Computed values

Crystal	Symmetry	System	Theory	Result
Sr8Ir2In	C2/m	193Ir Mössbauer spectrum	r2SCAN	quadrupole splitting ΔE_Q of Ir 0.68 mm/s; zz component of the Ir electric-field-gradient tensor in its principal axis system 4.06 ×10²¹ V/m²; EFG asymmetry parameter η at the Ir site 0.70
CuAuSb4	P21/c, monoclinic	197Au Mössbauer spectrum	r2SCAN	quadrupole splitting ΔE_Q of Au -0.19 mm/s; zz component of the Au electric-field-gradient tensor in its principal axis system -1.63 ×10²¹ V/m²; EFG asymmetry parameter η at the Au site 0.68
Sr2MgIr2	C2/c, monoclinic	193Ir Mössbauer spectrum	r2SCAN	quadrupole splitting ΔE_Q of Ir -2.46 mm/s; zz component of the Ir electric-field-gradient tensor in its principal axis system -13.9 ×10²¹ V/m²; EFG asymmetry parameter η at the Ir site 0.97
Ba12PdAu6	R-3, rhombohedral	197Au Mössbauer spectrum	r2SCAN	quadrupole splitting ΔE_Q of Au -1.63 mm/s; zz component of the Au electric-field-gradient tensor in its principal axis system -14.7 ×10²¹ V/m²; EFG asymmetry parameter η at the Au site 0.55
Pd14AuAl	Amm2, orthorhombic	197Au Mössbauer spectrum	r2SCAN	quadrupole splitting ΔE_Q of Au 1.04 mm/s; zz component of the Au electric-field-gradient tensor in its principal axis system 9.72 ×10²¹ V/m²; EFG asymmetry parameter η at the Au site 0.18
Y3Ir2AuZn3	P-62m	193Ir Mössbauer spectrum	r2SCAN	quadrupole splitting ΔE_Q of Ir 3.64 mm/s; zz component of the Ir electric-field-gradient tensor in its principal axis system 23.6 ×10²¹ V/m²; EFG asymmetry parameter η at the Ir site 0.00
IrIn4S	Imma, orthorhombic	193Ir Mössbauer spectrum	r2SCAN	quadrupole splitting ΔE_Q of Ir 2.35 mm/s; zz component of the Ir electric-field-gradient tensor in its principal axis system 13.3 ×10²¹ V/m²; EFG asymmetry parameter η at the Ir site 0.98
La2RhIrB2N2	P-4m2, tetragonal	193Ir Mössbauer spectrum	r2SCAN	quadrupole splitting ΔE_Q of Ir 8.56 mm/s; zz component of the Ir electric-field-gradient tensor in its principal axis system 55.5 ×10²¹ V/m²; EFG asymmetry parameter η at the Ir site 0.00
Cu3Au2Ga2	C2/m, monoclinic	197Au Mössbauer spectrum	r2SCAN	quadrupole splitting ΔE_Q of Au 1.15 mm/s; zz component of the Au electric-field-gradient tensor in its principal axis system 10.0 ×10²¹ V/m²; EFG asymmetry parameter η at the Au site 0.69
Gd2AuGe	Amm2, orthorhombic	197Au Mössbauer spectrum	r2SCAN	quadrupole splitting ΔE_Q of Au 2.31 mm/s; zz component of the Au electric-field-gradient tensor in its principal axis system 20.4 ×10²¹ V/m²; EFG asymmetry parameter η at the Au site 0.66
Y3Sc3IrSi2	P-62m, hexagonal	193Ir Mössbauer spectrum	r2SCAN	quadrupole splitting ΔE_Q of Ir 0.71 mm/s; zz component of the Ir electric-field-gradient tensor in its principal axis system 4.61 ×10²¹ V/m²; EFG asymmetry parameter η at the Ir site 0.00
SrIrSn2	Cmcm	193Ir Mössbauer spectrum	r2SCAN	quadrupole splitting ΔE_Q of Ir -1.51 mm/s; zz component of the Ir electric-field-gradient tensor in its principal axis system -9.77 ×10²¹ V/m²; EFG asymmetry parameter η at the Ir site 0.16